Simulation summary

## Ca2AsCl (space group P3m1)
LDA results
mean electron effective mass: 0.31 m_e

## Sc2AlN3 (space group C2/c)
RPBE results
remark: doubtful
mean electron effective mass: 0.31 m_e

## LiSbO2 (space group P4mm), atomically thin sheet, thickness of 3 layers
rVV10 results
mean electron effective mass: 0.36 m_e

## ordered BiSbSe1.5Te1.25S0.25 (space group Pm)
PBEsol+D3 results
mean electron effective mass: 0.18 m_e

## ordered ZnSe0.6Te0.4 (space group Imm2)
GGA-PBE results
mean electron effective mass: 0.08 m_e

## Na4Li2MnCl8 (space group I4/mmm)
GGA-PBE results
remark: doubtful
mean electron effective mass: 7.90 m_e

## Bi2OS2 (space group P4/nmm), sheet, 1 layer
PBE+D3(BJ) results
mean electron effective mass: 0.14 m_e

## CdZnMo2O8 (space group P2)
GGA-PBEsol results
remark: doubtful
mean electron effective mass: 1.49 m_e